Q: What does r²SCAN give for MnCo2 (P4/mmm)?
A: The max. atomic moment is 3.30 μB, the saturation magnetization is 2.29 T, the absolute DOS spin polarization at EF is 11 % and the energy of the lowest non-ferromagnetic order relative to the ferromagnetic state is 156 meV per magnetic atom.